Calculated properties

formula & space group & system & method & surface energy [J/m2] \\
\hline
Pt3Hg & Pm-3m & (111) surface, 9.3 Å film & optB88-vdW & 1.55 \\